{"compound": "HfTiCSb", "space_group": "P63mc", "method": "HISS+SOC", "theoretical electronic band gap [eV]": 0.00}
{"compound": "Pd5Ag4", "space_group": "I4/mmm, #139", "method": "HISS", "theoretical electronic band gap [eV]": 0.00}
{"compound": "Ni2PdZn3", "space_group": "P4/mmm", "method": "r²SCAN", "theoretical electronic band gap [eV]": 0.00}
{"compound": "GeNbSi2C3Sn", "space_group": "Cm, #8", "system": "on the lattice of GePbSi2C3Sn", "method": "HSE06", "theoretical electronic band gap [eV]": 0.00}
{"compound": "ordered Hf1.5Zr0.5CN", "space_group": "P4/mmm, #123", "method": "HSE06", "theoretical electronic band gap [eV]": 0.00}
{"compound": "Ru2Al3", "space_group": "I4/mmm, #139", "system": "+2% uniaxial strain along [100]", "method": "HSE06", "theoretical electronic band gap [eV]": 0.00}
{"compound": "CdSnAsSb", "space_group": "R3m, #160", "method": "r²SCAN+D3(BJ)", "theoretical electronic band gap [eV]": 0.00}
{"compound": "Sr2PdPtH8", "space_group": "C2/m", "method": "HSE06", "theoretical electronic band gap [eV]": 2.44}